LDA run on C54 TiSi2 (Fddd), +2.4% uniaxial strain along [100], other dimensions held finished: nearest-neighbor distance averaged over all atoms = 2.523 Å, shortest Si–neighbor distance in the first coordination shell = 2.519 Å, d_max from Si to its first coordination shell = 2.793 Å
PET-OMat-S (machine-learned potential) run on GaCd4Ni5 (P4/m) finished: volume per atom = 14.7 A^3/atom
r²SCAN run on Sn2GeSi3N8 (Pm), -2.4% uniaxial strain along [001] finished: CBM effective mass = 0.35 m_0
LDA run on ordered Sn0.125Si0.875 (R3), at 6 GPa (remark: without LO-TO splitting) finished: highest Γ-point phonon frequency = 516 cm^-1
GGA-PBEsol run on ordered Sc0.5In0.5N (P4/mmm) finished: unit-cell parameter a = 3.220 Å, cell parameter along the c axis = 4.607 Å, density = 6.529 g cm⁻³, nearest-neighbor distance averaged over all atoms = 2.277 Å, shortest N–neighbor distance in the first coordination shell = 2.277 Å, d_max from N to its first coordination shell = 2.303 Å
GGA-PBEsol run on ordered Ga0.5Al0.5N (R-3m) finished: static dielectric constant ε_0 = 30.0
GGA-PBE run on wurtzite GaSb, -0.5% uniaxial strain along [0001] finished: volume per atom = 29.9 A^3/atom
GGA-PBE run on AgCo (P-6m2) finished: magnetic moment = 0.85 μB/atom
GGA-PBEsol run on InSb (P6_3/mmc) finished: E_f = 0.03 eV atom⁻¹; vs measured: InSb (zincblende, F-43m): formation enthalpy = -30.5 kJ/mol, or -0.158 eV/atom (300 K)
r²SCAN run on ZrVS2Se2 (P3m1) finished: density of states within about 0.2 eV of the Fermi energy = 0.308 states/eV per atom, spin polarization around the Fermi energy = 75.04 %, largest atomic spin magnetic moment = 1.354 μB
WC run on TaVNb2S8, sheet, -2.4% biaxial strain in its plane finished: density of states within about 0.2 eV of the Fermi energy = 0.571 states/eV per atom, largest atomic spin magnetic moment = 0.671 μB
PBE0 run on VInO4 (I4_1/a), on the lattice of LuVO4 finished: calculated band-gap energy = 3.86 eV
GGA-PBEsol run on NbZrP (Pnma), -2.4% biaxial strain in the (001) plane finished: density of states within about 0.4 eV of the Fermi energy = 0.427 states/eV per atom, total energy per atom referenced to zero strain = 25.30 meV/atom, mean biaxial stress (tension positive) = -10.37 GPa
WC run on GeS2, 2D sheet, +1.5% uniaxial strain in its plane, at right angles to a shortest lattice vector finished: calculated band-gap energy = 1.27 eV
GGA-PBE run on AsNbO4 (Pna2_1), +1.6% uniaxial strain along [001] finished: calculated band-gap energy = 2.77 eV
GGA-PBEsol run on SnGe2Te3 (P4/mmm), at 2 GPa finished: volume per atom = 26.7 A^3/atom